DFT-r2SCAN gives the (110) facet of D03 Fe₃Ga (space group No. 225) a r²SCAN adsorption energy of O of -1.07 eV, a r²SCAN adsorption energy of N of -1.07 eV and a r2SCAN adsorption energy of N relative to that of O of 0.00 eV.
DFT-r2SCAN predicts that the (100) facet of cobalt boride (Co₅B₁₆) (space group No. 51) has a r²SCAN adsorption energy of O of -1.027 eV.
DFT-r2SCAN gives the (110) facet of molybdenum nickel phosphide (Mo₂NiP) (space group No. 12) a r²SCAN adsorption energy of O of -1.10 eV, a r²SCAN adsorption energy of N of -1.10 eV and a r2SCAN adsorption energy of N relative to that of O of 0.002 eV.
DFT-r2SCAN gives the (11-21) surface of MnFeAs (space group P-62m) a r²SCAN adsorption energy of O of -0.98 eV, a r²SCAN adsorption energy of N of -0.36 eV and a r2SCAN adsorption energy of N relative to that of O of 0.619 eV.
DFT-r2SCAN gives the (012) facet of ordered TiGe₀.₂₅Si₀.₇₅ (space group No. 11) (slab: large) a r²SCAN adsorption energy of O of -1.831 eV.
DFT-r2SCAN predicts that the (311̄) facet of titanium molybdenum carbide (Ti₂Mo₂C₃) (space group No. 12) has a r²SCAN adsorption energy of O of -1.67 eV, a r²SCAN adsorption energy of C of 0.53 eV and a r2SCAN adsorption energy of C relative to that of O of 2.20 eV.
DFT-r2SCAN gives the (110) surface of Hf2Ge (space group I4/mcm) (slab: large) a r²SCAN adsorption energy of O of -3.29 eV.
DFT-r2SCAN gives the (0001) facet of platinum telluride (Pt₂Te₃) (space group No. 166) a r²SCAN adsorption energy of O of 2.437 eV, an energy of adsorption of OOH (r²SCAN meta-GGA) of 4.67 eV and a r²SCAN adsorption energy difference ΔE_O − ΔE_OOH of -2.24 eV.